Calculated properties

SnHgGeO (R3m)
functional: GGA-PBE
remark: without LO-TO splitting
highest zone-center phonon frequency: 524 cm⁻¹